DFT results

HSE predicts that a fluorine vacancy defect in apatite-type Ba5V3O12F has a (+/0) charge transition level above the VBM of 4.69 eV, a (+/0) charge transition level below the CBM of 0.99 eV, a (0/-) charge transition level above the VBM of 5.56 eV and a (0/-) charge transition level below the CBM of 0.13 eV.